DFT results

## V2Rh3 [Immm], (110) surface, 8.6 Å film
PET-OMAD-S (machine-learned potential) results
surface energy σ: 2.2 J/m^2

## Ru3Cr(100) surface [No. 44], 4.0 Å thin film
HISS results
remark: doubtful: it includes the strain energy of another functional's geometry
surface energy σ: 3.1 J/m^2

## In2Zr(001) surface [No. 141], 6.8 Å thin film
r²SCAN+SOC results
remark: doubtful: it includes the strain energy of another functional's geometry
surface energy σ: 1.1 J/m^2

## Zn2AuLa3(110) surface [No. 123], 5.3 Å thin film
r²SCAN+SOC results
remark: doubtful: it includes the strain energy of another functional's geometry
surface energy σ: 0.9 J/m^2

## Al4FeLa(001) surface [No. 51], 6.9 Å thin film
DFT-r2SCAN results
surface energy σ: 1.0 J/m^2

## U2N2Te [I4/mmm], (101) surface, 11.0 Å film
DFT-HSE06 results
remark: doubtful: it includes the strain energy of another functional's geometry
surface energy σ: 0.9 J/m^2

## Co4RuSi5(110) surface [No. 123], 8.0 Å thin film
DFT-HSE06 results
remark: doubtful: it includes the strain energy of another functional's geometry
surface energy σ: 1.1 J/m^2

## HfTeH2 [R3m], (11-20) surface, 10.6 Å film
LAK results
remark: doubtful: it includes the strain energy of another functional's geometry
surface energy σ: 0.4 J/m^2